DFT results

Formula	System	Theory	Remark	Result
HCl adsorbed on an α-cristobalite SiO₂(101) slab carrying 4.9 NH₂ per nm²	coverage 0.61 per nm², reacted: split into Cl (unbound) and H (on N), 1 Cl-H bond opened	ωB97M-V//r2SCAN+rVV10	not checked against measurements; the surface is metastable, as it has a lower form; other products may be lower	reaction energy for chemisorption from the gas, with reaction at the surface (negative = exothermic) -0.62 eV
the reaction CH3CH2CH2* → CH3CH2CH* + H* on Si-terminated PtSi(011) (axes b < a < c)	-	RPBE//rev-vdW-DF2	the barrier may be too low, as DFT didn't follow the whole path	activation energy (Ea) relative to the adsorbed reactant state 1.99 eV
PF₃(ad) on Rh(111) precovered with the same species at an areal density of 3.0 nm⁻²	1.01 nm² cell	RPBE//rev-vdW-DF2	the same calculation in rev-vdW-DF2 missed its lab check on clean surfaces	adsorption energy E_ads (negative = bound) -1.17 eV; change in adsorption energy relative to the clean surface (positive = weaker binding) 0.03 eV
4H-SiC(0001̄):H surface	neutral Ge atom on Si's site, 0.98 nm² cell	RPBE//r2SCAN+rVV10	r2SCAN+rVV10 missed its lab check	segregation energy from the sixth atomic layer to the second atomic layer (negative if favourable) -0.04 eV; segregation energy from the sixth atomic layer to the fourth atomic layer (negative if favourable) 0.02 eV
amorphous InGaZnO₄	O atom (neighbours Ga at 1.90 Å (which has 4 O), In at 2.13 Å (5 O), In at 2.14 Å (5 O); 2.67 Å from the defect) at an O vacancy (charge 0; the missing O was bonded to 1 In, 1 Ga and 1 Zn; nearest metals In at 1.8 Å, Zn at 1.9 Å, Ga at 2.3 Å, In at 2.9 Å and In at 3.5 Å), 1 eV broadening, energy scale calibrated to ZnO's measured peak	r2SCAN with half a core hole	not checked against measurements; a learned potential made the glass	cross section at the 1st of 4 maxima in the O K-edge NEXAFS spectrum 1.34 Mb; maximum cross-section σ_max of O K-edge absorption peak 2 of 4 0.88 Mb; peak absorption cross section σ_peak at the oxygen K edge (3rd peak out of 4) 0.61 Mb; oxygen K-edge X-ray absorption cross section at peak 4 of 4 0.53 Mb
cyclo[CCCCHCHCH]* → CCHCHCHCC* on Mo(321)	-	harmonic transition-state theory on rev-vdW-DF2	this method missed its lab check on barriers; the barrier may be too low, as DFT didn't follow the whole path	log10 of the rate constant of the forward reaction in s⁻¹ at 200 °C 7.9; log10 of the rate constant of the forward reaction in s⁻¹ at 300 °C 8.8; log10 of the rate constant of the forward reaction in s⁻¹ at 400 °C 9.4; lg(k_rev/s⁻¹) at 300 °C 0.6
O vacancy close to the interface between SiO₂ and the underlying Si₃N₄	5.2 Å into the amorphous SiO2 from interface 2, at a site bonded to 2 Si	HISS	one site in one model; shallow levels aren't counted	stable defect charge at EF − EV = 0, with EV that of a-Si₃N₄ 2 e; thermodynamically stable charge state for EF at the a-Si₃N₄ CBM 0.00 e
gas-phase dissociation GeMe3(OPh)⁺ → GeMe2(OPh)⁺ + CH3	-	ωB97M-V//ωB97X-D3(BJ)	not checked against measurements	dissociation energy (T = 0 K) 2.29 eV
a-In–Ga–Zn–O with cation ratio In:Ga:Zn = 2:1:1	O atom (bonded to 2 Ga and 1 Zn at 1.89 to 1.93 Å), defect-free, quenched sample 6	HSE06 on r2SCAN geometries	such values missed their lab check; a learned potential made the glass	¹⁷O QCC (C_Q) 5.04 MHz
gaseous CFI	name: fluoroiodomethylene	B2GP-PLYP-D3(BJ)//ωB97X-D3(BJ)	-	vertical IP 9.75 eV; adiabatic ionization energy (AIE) 9.18 eV
Ag/o-ZrO₂/Ag stack in short circuit ((001)-oriented Pca2_1 film, (111)-oriented metal)	8 cation planes thick, fcc Ag strained to fit the film, abrupt single-domain model, polarization counted from cubic fluorite, at the interface that the polarization points away from	r2SCAN+rVV10	not checked against measurements; the electrode is strained by up to 5.3%; the film reconstructed here	film–electrode spacing, measured from the outermost cations to the first electrode plane 3.20 angstrom; corrugation of the electrode plane nearest the film 0.33 angstrom; Bader charge summed over the near half of the electrode, per interface area 2.19 e/nm²; mean O Bader charge (outermost O sites of the film) -1.26 e; height of the film's outermost O atom relative to its last cation plane 1.35 angstrom
reaction CH2NH* → CH2* + NH* on Si/Ti-terminated C54-TiSi2(131) (axes a < b < c)	-	rev-vdW-DF2	this method missed its lab check	activation energy (Ea) relative to the adsorbed reactant state 1.16 eV; ETS relative to the gas-phase reactant -1.10 eV
clean Si(100)-p(2×2) with buckled dimers	one impact of a neutral 35 eV Ar atom, incident along the normal, on a line that passes 1.79 Å from Si at the top and 0.84 Å from Si 1.4 Å below the top, slab at 0 K, depths below the host's highest atom, negative above it	r2SCAN molecular dynamics	one trajectory, not a mean	ΔE_pot(t = 1 fs) 0.01 eV; ΔE_pot(t = 6 fs) 0.12 eV; ΔE_pot(t = 11 fs) 0.60 eV; ΔE_pot(t = 16.1 fs) 1.95 eV; ΔE_pot(t = 21.3 fs) 4.73 eV; ΔE_pot(t = 26.9 fs) 8.60 eV
bare Ru(0001)	reaction MoCl3* → MoCl2* + Cl* (further dissociation; following MoCl5 → MoCl4* + Cl* and then MoCl4* → MoCl3* + Cl*; the grafted Mo is bonded to four Ru of the surface), 1.01 nm² cell	r2SCAN+rVV10	not checked against measurements; other bonds change too	activation energy relative to the initial point of the path 0.03 eV; reverse barrier 0.93 eV
t-HfO₂ (101) slab in vacuum (P42/nmc, 6 cation layers)	indexed on a 3.6 × 3.6 × 5.2 Å cell, bare, doped with 1 La for Hf and 1 interstitial H per 45 Å² cell, dopants in the outermost cation layer	one-shot HSE06 on r2SCAN+rVV10 orbitals and geometries	the same calculation in r2SCAN+rVV10 missed its lab check; the doped film is only metastable; the doped film is only metastable with the dopants in the middle	La segregation energy with respect to the middle of the slab (negative values favour segregation) -3.059 eV per La
bond-breaking step that turns adsorbed Al(C₂H₅)I₂ into adsorbed Al(C₂H₅)I plus iodine adatom on Al/Sc-terminated Al₃Sc(111)	-	optB88-vdW//rev-vdW-DF2	this method puts whole depositions too far uphill	reaction energy for separately adsorbed reactants and products -0.05 eV